1. F on O's site in a stack of amorphous HfO2 between Ti3AlC(001) electrodes, interface #1, 1.8 Å from the electrode's outermost atomic layer, first shell of 1 Al and 2 Hf, 7.2×10¹³/cm²: LAK (remark: one site in one model) electron transfer to the electrode from the defect (QTAIM/Bader), number of electrons 0.28, Bader charge of the F atom -0.93 e
2. baddeleyite-type hafnia, B(i) defect, charge +2, spin 1/2, about C1 symmetry, nucleus: B with 3 O at 1.44 to 1.48 Å and 3 Hf at 2.60 to 2.71 Å, part of the defect and with the most spin: HSE (remark: this charge is never the stable one) Voronoi spin population of the atom 0.501 electrons, l = 0 projected spin population in the atom's PAW sphere 0.062 electrons, p contribution to the site's PAW-sphere spin magnetisation 0.208 electrons
3. amorphous Al2O3 with 7.2 OH/nm², reaction O-H* + MoO2Br2 → O-MoO2Br* + HBr at a full inhibitor layer of acetic acid (bound by AcOH + OH* → C2H3O2* + H2O; 5.4 per nm²), 1.11 nm² slab cell, gas phase at 10 Pa: transition-state theory on optB88-vdW//r2SCAN+rVV10 (remark: not checked against measurements; one patch of a glass that a learned potential made; the reference layer relaxed to a lower form; the slab has a lower form; with estimated vibrations) log10 of the site-normalized net reaction rate in s⁻¹ at 250 °C, with competing channels neglected -8.1, log10 of the site-normalized net reaction rate in s⁻¹ at 400 °C, with competing channels neglected -6.4, log10 of the site-normalized net reaction rate in s⁻¹ at 550 °C, with competing channels neglected -5.3
4. clean Rh(111), Ga atom (in C2H5Ga; bonded to C, and to 3 Rh of the surface) of reacted GaEt3 (split into C2H5Ga (on Rh) and 2 × C2H5 (on Rh)), adsorbate coverage of 1.01 per nm²: r2SCAN ΔSCF on r2SCAN+rVV10 geometries (remark: its lab check passed, but had no case like this; its calibration, in a metal, may not carry over; other products may be lower) Ga 2p3/2 binding energy (referenced to the Fermi level, calibrated to one measured line) 1116.07 eV